Computed values

AlCl3 adsorbed on α-cristobalite SiO2(101) with 4.9 Cl per nm² (coverage 0.61 per nm², intact) was studied in ωB97M-V//r2SCAN+rVV10 (remark: not checked against measurements), where its binding energy relative to ½ Al2Cl6 (negative = more stable than ½ Al2Cl6) equals 0.04 eV.